Calculated properties

We ran HISS on interstitial H near the interface of SiO2 on Si0.5Ge0.5(001) strained to Si (1.1 Å into the amorphous SiO2 from interface 2, bonded to 2 Si at charge +1, bonded to 1 Si at charge -1) (remark: one site in one model; its rebonding leaves an atom further out short of a bond; its depth differs with its charge; the same calculation in HSE06 missed its lab check) and found that its transition level above valence band of Si0.5Ge0.5 (+1/0) is 0.35 eV and its transition level above valence band of Si0.5Ge0.5 (0/-1) is 0.52 eV.
We ran TASK on a Si dangling bond (backed by one Ge, one O and one Si) with As in place of the Si near the interface of HfO2/SiO2 on Si0.5Ge0.5(001) strained to Si (interface 1 (upper (001) face of Si₀.₅Ge₀.₅ under SiO₂), 0.6 Å into Si₀.₅Ge₀.₅) (remark: one site in one model; the same calculation in HSE06 missed its lab check) and found that its transition level above valence band of Si0.5Ge0.5 (0/-2) is 0.56 eV.